Within HSE12, Cs2CaCd2S4 (space group C2/m) is found to have a calculated energy gap of 3.32 eV.
Within HSE06 hybrid DFT, a Sc<sub>2</sub>SiTe(10-10) slab (space group R-3m, No. 166) (3.4 Å thick film) is found to have a calculated energy gap of 0.00 eV.
TiNiSi (space group P-62m) was studied in HSE06 hybrid DFT, where its calculated energy gap equals 0.00 eV.
an AgBa<sub>2</sub>LiP<sub>2</sub>(11-20) slab (space group P-6m2, No. 187) (6.7 Å thick film) was studied in r2SCAN meta-GGA, where its calculated energy gap equals 0.86 eV.
Within HSE12, a Cu<sub>2</sub>MgSiSSe<sub>3</sub>(010) slab (space group Cm, No. 8) (11.9 Å thick film) is found to have a calculated energy gap of 2.97 eV.
a SnTaSe<sub>2</sub>(11-20) slab (space group P-6m2, No. 187) (8.5 Å thick film) was studied in r²SCAN+SOC, where its calculated energy gap equals 0.00 eV.
Within HSE12, a (110) film of Cs2CrF6 (about 13 Å thick, with H for the outermost F) is found to have a calculated energy gap of 1.34 eV.
Zn<sub>6</sub>AgAu<sub>8</sub> (space group R-3, No. 148) was studied in r2SCAN meta-GGA, where its calculated energy gap equals 0.00 eV.
a CuNiZrSi<sub>2</sub>(100) slab (space group I-4m2, No. 119) (7.4 Å thick film) was studied in DFT-LDA, where its calculated energy gap equals 0.00 eV.
Within DFT (PBEsol), Ba3Sn2 (space group P43212) is found to have a calculated energy gap of 0.47 eV.
Zr2TiN3 (space group P-62c) was studied in PBEsol+DMFT, where its calculated energy gap equals 0.00 eV.
a B<sub>4</sub>CO<sub>4</sub>(110) slab (space group I-4, No. 82) (8.1 Å thick film) was studied in HSE06 hybrid DFT, where its calculated energy gap equals 5.64 eV.
Within DFT-LDA, Sn4GeC3 (space group Cm) is found to have a calculated energy gap of 0.00 eV.
Within HSE06 hybrid DFT, a Mo<sub>3</sub>Nb<sub>2</sub>Ti(010) slab (space group Cmm2, No. 35) (6.8 Å thick film) is found to have a calculated energy gap of 0.00 eV.
Within HISS, Tl<sub>2</sub>Li<sub>3</sub>Br<sub>5</sub> (space group C2/m, No. 12) is found to have a calculated energy gap of 4.25 eV.
The (100) surface of TiCoAl (space group Cmcm) (7.7 Å film) was studied in MS-PBEl, where its calculated energy gap equals 0.00 eV.